DFT results

PBE+D3 gives the (001) surface of BiAsO4 (I41/a) (11.6 Å film) an electron affinity of 4.4 eV. DFT-PBE predicts that the (11-20) surface of trigonal ordered Mg0.5Cd0.5S (P3m1, trigonal) (t_film = 8.2 Å) has an electron affinity of 3.9 eV. HSE06@PBE predicts that the (0 0 1) surface of tetragonal BaO2 (I4/mmm, tetragonal) (t_film = 10.3 Å) has an electron affinity of 1.6 eV. optB88-vdW predicts that a nanosheet of monoclinic AlSe (C2/m, monoclinic) (N = 4 layers) has an electron affinity of 3.5 eV.